DFT results

r2SCAN+rVV10 predicts that the band of the O-H stretch of hydrogen-bonded OH bonded to Si (one mode per cell) at the reacting site before the step O-MoOCl3* + NH3 → O-MoOCl2(NH2)* + HCl (earlier: MoOCl4 binds at O-H and loses Cl as HCl) on low-cristobalite SiO2(101) (single-silanol coverage: 4.9 nm⁻²) (cell area 1.6 nm²) (remark: not checked against measurements) has an infrared intensity per cell for polarization perpendicular to the surface of 130 km/mol.